Calculated properties

Within Boltzmann equation in r2SCAN, Al6TeO12 [P-1, no. 2] is found to have a r2SCAN BTE coherent share of κ_lat at room temperature of 4.69 %, a κL anisotropy (max/min) at room temperature from the r²SCAN phonon BTE of 2.10, a minimum over directions of the r2SCAN lattice thermal conductivity (LTC) at room temperature of 10.1 W/m·K, a ⟨Γ/ω⟩ (phonon BTE, r2SCAN, 300 K) of 0.78 % and a Tr(κL)/3 at room temperature from DFT (r2SCAN) and the Boltzmann transport equation of 15.84 W/m·K.
Within r2SCAN+rVV10, ZnSb2 [P41212] is found to have a shear elastic modulus of 24 GPa and a Young's modulus of 63 GPa.
Within Boltzmann equation in r2SCAN, Zr8Ta3SbO26 [C2, no. 5] is found to have a r2SCAN BTE coherent share of κ_lat at room temperature of 15.99 %, a mean phonon Γ/ω (r2SCAN, 300 K) of 1.7 % and a directionally averaged lattice contribution to the thermal conductivity at room temperature (DFT, r2SCAN) of 5.02 W/m·K.
Y2ScN2Cl [P63/mmc, no. 194] was studied in r2SCAN, where its shear elastic modulus equals 72 GPa and its Young's modulus equals 178 GPa.